trigonal Si3N4 [#159], α-Si3N4-type structure, in tension along [0001], other stresses relaxed | DFT (r2SCAN) | bond distance r_Si–N (bond with the largest elongation, ε_tensile = 27.5%) 2.109 Å | bond distance r_Si–N (bond with the largest elongation, ε_tensile = 30%) 2.223 Å